DFT results

Compound	Symmetry	Functional	Theoretical VBM–CBM gap [eV]
thorium monoarsenide (ThAs)	Pm-3m	r2SCAN	0.00